{"formula": "Ti₂CoCu", "sg": "Fm-3m", "case": "Ni(Cu), 1 in 8", "xc": "DFT-HSE06", "substitution energy [eV]": -0.60}